Σ53 (6-41)[11-2] symmetric tilt grain boundary in CsCl-type RuAl by LAK + Landauer transport (remark: the same calculation in r2SCAN missed its lab check on pure metals' clean boundaries) => Sharvin-corrected specific resistance 1.28 fΩ m², mean electron reflectivity 63.5 %, area-normalised Landauer conductance, G/A 0.4949 ×10¹⁵ S/m²
C54 TiSi2(001) / 7 atomic planes of N-terminated rock-salt TiN(111) / hcp Ru(0001) junction, bottom/middle/top, coincidence cell of 3:7:9 surface cells, strained by ≤ 2.7%, close-packed rows at 18° (middle vs bottom) and 19° (top vs middle), c > b > a by LAK + Landauer transport (remark: the same calculation in r2SCAN missed its lab check on sharp joins of pure metals; an idealized interface) => Sharvin-corrected specific resistance 3.33 fΩ m², avg. electron reflectance as seen from the bottom TiSi$_{2}$ side 59.5 %, R̄ (incident from top Ru) 87.1 %, area-normalised Landauer conductance, G/A 0.2204 ×10¹⁵ S/m²